Calculated properties

r2SCAN+D4 run on AlB7N8 (Pmm2, No. 25) (remark: doubtful) finished: harmonic mean of the directional hole effective masses = 1.272 m₀
GFN1-xTB (tight binding) run on Sn2Si3Ge5 (R3m) finished: c44 = 25.62 GPa, Poisson's ratio νH in the Hill approximation = 0.307, empirical-model Hv = 4.560 GPa, vL (polycrystal) = 4.874 km/s, transverse sound velocity vt of the polycrystalline aggregate = 2.571 km/s, ΘD (elastic) = 293.1 K